First-principles data

r²SCAN with spin–orbit coupling gives n-type carriers in NaBeAs (P6_3/mmc) a Seebeck coefficient S at T = 900 K and doping concentration 1e+18 cm⁻³ of -755 μV/K, a Seebeck coefficient S at T = 900 K and doping concentration 1e+19 cm⁻³ of -557 μV/K, a Seebeck coefficient S at T = 900 K and doping concentration 1e+20 cm⁻³ of -360 μV/K and a Seebeck coefficient S at T = 900 K and doping concentration 1e+21 cm⁻³ of -174 μV/K.